Computed values

With DFT (r2SCAN), we obtain for OsPt₄InSi (osmium platinum indium silicide) [P4/mmm] a net magnetization of 0.00 μB/atom. Calculations on ClO₂F [Cm] with r2SCAN+rVV10 yield a net magnetization of 0.00 μB/atom. Calculations on LiMn₂CuP₂ (lithium manganese copper phosphide) [P4₂22] with DFT (r2SCAN) yield a net magnetization of 0.00 μB/atom. Calculations on Li2ZnO2 [Pbcn] with DFT (r2SCAN) yield a net magnetization of 0.00 μB/atom. With r2SCAN+D4, we obtain for IrTeCl [P63mc] a net magnetization of 0.00 μB/atom. With DFT (r2SCAN), we obtain for Li₄Ti₃O₈ (lithium titanium oxide) [C2] a net magnetization of 0.00 μB/atom. Calculations on intermetallic LiCeMgHg [P4/nmm] with DFT (r2SCAN) yield a net magnetization of 0.00 μB/atom. Calculations on LiSiBO₄ [R3] with DFT (r2SCAN) yield a net magnetization of 0.00 μB/atom.